We ran DFT-r2SCAN on tetragonal zirconia and found that its energy of formation is -3.7 eV per atom. In the lab, ZrO2 (monoclinic, P21/c) shows a formation enthalpy of -1080 kJ/mol, or -3.73 eV/atom (298 K). We ran DFT (LDA) on ScInN2 (space group P4/mmm) and found that its energy of formation is -1.3 eV per atom.